Calculated properties

Compound & System & Functional & Remark & Result \\
\hline
bare Au(111) surface & ordered monolayer of the carboxylic acid C12H24O2 (R-COOH → RCOO* + ½ H2, R = undecyl) & rev-vdW-DF2 & this kind of calculation missed its lab check; without the herringbone reconstruction & grafting density σ with minimum energy per molecule (σ = 3.92, 4.58 or 5.49) 5.49 molecules/nm² \\
fully OH-capped 4H-SiC(0001) surface, one OH per topmost Si & ordered monolayer of the aminosilane C15H33NSi (O-H* + R-SiMe2(NMe2) → O-SiMe2R* + HNMe2, R = undec-10-enyl) & r2SCAN+rVV10 on rev-vdW-DF2 geometries & this kind of calculation missed its lab check; on the hexagonally stacked one of this polytype's two terraces; at one density or more, the reference surface relaxed to a lower form & grafting density σ with minimum energy per molecule (σ = 2.04, 2.44 or 3.05) 2.04 molecules/nm² \\
uncovered (10-10) surface of hexagonal wurtzite-type ZnO & ordered monolayer of the sulfonic acid C8H18O3S (R-SO3H → RSO3* + H*, R = octyl, H* on a surface anion) & optB88-vdW on rev-vdW-DF2 geometries & this kind of calculation missed its lab check & grafting density σ with minimum energy per molecule (σ = 2.39, 2.98 or 3.98) 2.98 molecules/nm² \\
bare monoclinic ZrO2(001) & ordered monolayer of the amine C4H11N (R-NH2 → RNH2*, R = butyl) & r2SCAN+rVV10 on rev-vdW-DF2 geometries & this kind of calculation missed its lab check; at one density or more, includes a rearrangement of the surface & more stable of the coverages 2.48 and 3.73 by energy per molecule 2.48 molecules/nm² \\
bare Cu(110) surface & ordered monolayer of the carboxylic acid C7H6O2 (R-COOH → RCOO* + ½ H2, R = phenyl) & r2SCAN+rVV10 on rev-vdW-DF2 geometries & this kind of calculation missed its lab check & grafting density σ with minimum energy per molecule (σ = 3.19, 3.72 or 4.46) 4.46 molecules/nm² \\
unmodified MgO (100) surface & ordered monolayer of the phosphonic acid C4H11O3P (R-PO(OH)2 → RPO3H* + H*, R = butyl, H* on a surface anion) & r2SCAN+rVV10 on rev-vdW-DF2 geometries & this kind of calculation missed its lab check; at one density or more, protons moved, so the layer isn't quite the equation's product; at one density or more, the molecules pull a cation off the surface, and may etch it & grafting density σ with minimum energy per molecule (σ = 3.25, 3.79 or 4.55) 4.55 molecules/nm² \\
bare Ag(111) & ordered monolayer of the phosphonic acid C6H2F5O3P (R-PO(OH)2 → RPO3H* + ½ H2, R = pentafluorophenyl) & BEEF-vdW on rev-vdW-DF2 geometries & this kind of calculation missed its lab check & grafting density σ with minimum energy per molecule (σ = 2.78, 3.47 or 3.97) 3.97 molecules/nm² \\
bare CoSi2(111), ending in a Si-Co-Si trilayer & ordered monolayer of the thiol C4H10S (R-SH → RS* + ½ H2, R = butyl) & r2SCAN+rVV10 on rev-vdW-DF2 geometries & this kind of calculation missed its lab check & grafting density σ with minimum energy per molecule (σ = 3.28, 4.1 or 5.47) 3.28 molecules/nm² \\
bare Mo(110) surface & ordered monolayer of C6H6O (R-OH → RO* + ½ H2, R = phenyl) & r2SCAN+rVV10 on rev-vdW-DF2 geometries & this kind of calculation missed its lab check; at one density or more, a ring has leant over, and binds through its carbons & grafting density σ with minimum energy per molecule (σ = 3.58, 4.09 or 4.77) 4.09 molecules/nm² \\
bare NiAl(110) & ordered monolayer of the alkyne C14H26 (R-C≡CH → RCC* + ½ H2, R = dodecyl) & r2SCAN+rVV10 on rev-vdW-DF2 geometries & this kind of calculation missed its lab check & more stable of the coverages 3.46 and 4.33 by energy per molecule 4.33 molecules/nm² \\
bare Ni(111) surface & ordered monolayer of the amine C10H6F17N (R-NH2 → RNH2*, R = 1H,1H,2H,2H-perfluorodecyl) & rev-vdW-DF2 & this kind of calculation missed its lab check & grafting density σ with minimum energy per molecule (σ = 2.4, 2.75 or 3.21) 2.40 molecules/nm² \\
unmodified GaN (10-10) surface & ordered monolayer of the carboxylic acid C7H6O2 (R-COOH → RCOO* + H*, R = phenyl, H* on a surface anion) & r2SCAN+rVV10 on rev-vdW-DF2 geometries & this kind of calculation missed its lab check & grafting density σ with minimum energy per molecule (σ = 2.43, 3.04 or 4.06) 3.04 molecules/nm² \\